{"formula": "subsurface F interstitial in CoSi2(110) (Co/Si termination)", "case": "most favorable subsurface site in the top 2.15 Å for the most weakly adsorbed atom at a coverage of 4.9 F atoms per nm² (4 per supercell), the rest left on the surface", "xc": "rev-vdW-DF2", "remark": "metastable, as a structure with a displaced host atom lies over 1 eV lower", "F local vibrational mode (LVM) frequency, lowest of three, host frozen [cm-1]": 177, "F local vibrational mode (LVM) frequency, middle of three, host frozen [cm-1]": 370, "highest of the three vibrational frequencies of F (host atoms fixed) [cm-1]": 487}
{"formula": "atomic F on the Mo/Si-terminated tetragonal MoSi2(110) surface", "case": "the most weakly bound atom of an adsorbed layer of 9.3 F atoms/nm² (5 per cell), with the others left on the surface, most stable site", "xc": "rev-vdW-DF2", "remark": "metastable, as a structure with a displaced host atom lies lower", "F local vibrational mode (LVM) frequency, lowest of three, host frozen [cm-1]": 124, "F local vibrational mode (LVM) frequency, middle of three, host frozen [cm-1]": 217, "highest of the three vibrational frequencies of F (host atoms fixed) [cm-1]": 512}
{"formula": "subsurface F interstitial in TiSi(210) (Si/Ti termination)", "case": "axes b < c < a, the most weakly bound atom of an adsorbed layer of 10.3 F atoms/nm² (10 per cell), with the others left on the surface, most stable site 2.15 to 4.3 Å deep", "xc": "rev-vdW-DF2", "F local vibrational mode (LVM) frequency, lowest of three, host frozen [cm-1]": 246, "F local vibrational mode (LVM) frequency, middle of three, host frozen [cm-1]": 312, "highest of the three vibrational frequencies of F (host atoms fixed) [cm-1]": 374}